DFT results

amorphous SiO2 with 4.1 × 10¹⁴ F atoms/cm², butanethiol adsorbed, slab cell with a surface area of 1.45 nm²
functional: r²SCAN+rVV10
remark: not checked against measurements; one patch of a glass that a learned potential made; the slab has a lower form
non-dissociative adsorption energy (negative if bound): -0.65 eV